compound; theory; remark; energy barrier for Cl interstitial or interstitialcy migration along [310] [eV]; energy barrier for Cl interstitial or interstitialcy migration along [-130] [eV]
Cl diffusion along the Σ5 (001) twist grain boundary in fcc Rh; r2SCAN meta-GGA; "this method missed its lab check; may depend on the cell's width"; 1.29; 1.29